Computed values

r²SCAN+rVV10 gives centrosymmetric orthorhombic (Pbcn) HfO2 with Si dopants on 6.25% of the metal sites (film constrained in plane to the (001) net of the polar phase, biaxially strained by +3%, own lowest-energy orientation, alloy modeled by one Hf30Si2O64 SQS) an effective coordination number (ECN) of Si of 5.4, a mean bond length at Si sites of 1.786 Å, an effective coordination number (ECN) of Hf of 5.9, a mean bond length at Hf sites of 2.092 Å, an effective coordination number (ECN) of O of 2.8 and a mean bond length at O sites of 2.057 Å.

r²SCAN+rVV10 predicts that Pca21-phase ZrO2 with silicon on 3.12% of its cation sites and charge-uncompensated vacancies on 3.12% of its O sites (stress-free, Zr31SiO62 SQS supercell, one configuration) has an effective coordination number (ECN) of Si of 5.5, a mean bond length at Si sites of 1.810 Å, an effective coordination number (ECN) of Zr of 6.4, a mean bond length at Zr sites of 2.141 Å, an effective coordination number (ECN) of O of 3.3 and a mean bond length at O sites of 2.118 Å.

r²SCAN+rVV10 gives monoclinic P21/c Hf0.5Zr0.5O2 doped with 6.25% Si on the cation sites (film constrained in plane to the (001) net of the polar phase, biaxially strained by +3%, own lowest-energy orientation, alloy modeled by one Hf15Zr15Si2O64 SQS) an effective coordination number (ECN) of Si of 4.0, a mean bond length at Si sites of 1.670 Å, an effective coordination number (ECN) of Hf of 6.4, a mean bond length at Hf sites of 2.125 Å, an effective coordination number (ECN) of Zr of 6.4 and a mean bond length at Zr sites of 2.140 Å.

r²SCAN+rVV10 gives Si:Hf0.5Zr0.5O2, monoclinic P21/c, with Si on 3.12% of cation sites and uncompensated V_O on 3.12% of O sites (stress-free, Zr16Hf15SiO62 SQS supercell, one configuration) an effective coordination number (ECN) of Si of 3.0, a mean bond length at Si sites of 1.712 Å, an effective coordination number (ECN) of Hf of 6.7, a mean bond length at Hf sites of 2.125 Å, an effective coordination number (ECN) of Zr of 6.4 and a mean bond length at Zr sites of 2.135 Å.